Calculated properties

- bilayer of α-In2Se3-type In2Te3 (fourfold side up) on α-In2Se3-type In2Te3 (fourfold side down) in AbBcA AbCcA stacking, sites lettered from the bottom, anions in capitals: DFT (LDA) (remark: not checked against measurements; a layer's own planes slip at some shifts, so it may keep its form only by symmetry) energy relative to AbBcA BcAaB stacking 177.20 meV per unit cell, interlayer spacing between the facing atomic planes 3.976 Å